{"compound": "KInP2S7", "space_group": "C2", "system": "at 1 GPa", "method": "r²SCANh", "calculated smallest valence-to-conduction band gap at the same k-point [eV]": 3.201}
{"compound": "Pd2Au3In3", "space_group": "P-62m", "method": "HSE06 hybrid DFT", "DOS near EF (about ±0.2 eV) [states/eV per atom]": 0.170}
{"compound": "Ag2CoSiTe4", "space_group": "I-42m", "method": "PBEsol+DMFT", "largest long-lived d-shell local moment in the paramagnetic state [Bohr magnetons]": 1.899, "instantaneous d-shell moment (maximum over sites) [Bohr magnetons]": 2.008}
{"compound": "VFeCoGe", "space_group": "P4mm", "method": "MACE-MPA-0 (machine-learned potential)", "remark": "without LO-TO splitting", "ω_max(Γ) [cm⁻¹]": 246}
{"compound": "C4H20Cl6Ir2O6", "space_group": "P-1", "system": "+0.8% isotropic strain within the (001) plane", "method": "SevenNet-0+D3(BJ) (machine-learned potential)", "V/N [Å³/atom]": 11.1}
{"compound": "LT-TiPtGe", "system": "+1.5% uniaxial strain parallel to [110]", "method": "DFT-LDA", "remark": "doubtful", "CBM effective mass [m_e]": 0.51}
{"compound": "Ga3AlN3P", "space_group": "Imm2", "system": "Cm configuration, 42% heteroatomic pairs", "method": "MACE-MPA-0+D3(BJ) (machine-learned potential)", "ΔEf [eV atom⁻¹]": -0.53}
{"compound": "BaHfAs2O8", "space_group": "P-3m1", "method": "SCAN", "V/N [Å³/atom]": 16.1}
{"compound": "MnNi5", "space_group": "Cmmm", "method": "PET-OMat-S (machine-learned potential)", "ΔEf [eV atom⁻¹]": -0.07}
{"compound": "SrMgTi2N4", "space_group": "P4mm", "method": "r2SCAN meta-GGA", "ΔEf [eV atom⁻¹]": -1.41}
{"compound": "Ag2AuCu5", "space_group": "Amm2", "system": "at 15 GPa", "method": "r2SCAN meta-GGA", "maximum first-shell Cu–neighbour separation r_max [Å]": 2.682, "volume change [%]": -8.030}
{"compound": "MgLi2SnS4", "space_group": "I-42m", "method": "DFT (PBEsol)", "V/N [Å³/atom]": 21.7}
{"compound": "HfMn2Ga4", "space_group": "Immm", "method": "r2SCAN meta-GGA", "remark": "doubtful", "V/N [Å³/atom]": 15.9}
{"compound": "SrLiP", "space_group": "P63/mmc", "method": "WC", "Hill-averaged shear modulus GH [GPa]": 40.17, "E_VRH [GPa]": 94.36, "C11 [GPa]": 110.6, "C12 [GPa]": 21.19, "C13 [GPa]": 25.55}
{"compound": "Li2CdGeS3Te", "space_group": "Cm", "method": "HSE06 hybrid DFT", "ΔEf [eV atom⁻¹]": -0.84}
{"compound": "Nb2FeZn", "space_group": "P4/mmm", "method": "OFR2", "V/N [Å³/atom]": 14.7}
{"compound": "VPd7", "space_group": "I4/mmm", "system": "+1% isotropic strain within the (110) plane", "method": "GFN1-xTB (tight binding)", "V/N [Å³/atom]": 15.0}
{"compound": "SrCaPt4Sb4", "space_group": "P4mm", "system": "+4.5% biaxial strain in the (001) plane", "method": "HSE06 hybrid DFT", "calculated VBM–CBM gap [eV]": 0.00}
{"compound": "CuCd2ScTe4", "space_group": "I-42m", "method": "LAK", "calculated smallest valence-to-conduction band gap at the same k-point [eV]": 1.677}
{"compound": "Ta3Nb5", "space_group": "R32", "method": "DFT (PBEsol)", "calculated VBM–CBM gap [eV]": 0.00}
{"compound": "CdSe", "space_group": "R-3m", "system": "in the CdTe lattice", "measured": "unstrained CdSe (phase not stated): electron mass = 0.13 m_e (300 K, zincblende and wurtzite not distinguished)", "method": "r²SCAN+D3(BJ)", "CBM effective mass [m_e]": 0.13}
{"compound": "Zr5Sb4", "space_group": "P6_3/mcm", "system": "-2% isotropic strain within the (11-20) plane", "method": "rSCAN", "DOS near EF (about ±0.4 eV) [states/eV per atom]": 0.556}
{"compound": "Fe9Al2Ga", "space_group": "C2/c", "method": "r2SCAN meta-GGA", "DOS near EF (about ±0.4 eV) [states/eV per atom]": 0.756, "spin polarisation in the vicinity of the Fermi level [%]": -52.54, "largest atomic spin magnetic moment [Bohr magnetons]": 2.504}
{"compound": "GaB4P5", "space_group": "R3m", "system": "under biaxial strain of -1.5% in the (0001) plane, other dimensions fixed", "method": "MS0", "DOS near EF (about ±0.2 eV) [states/eV per atom]": 0.080}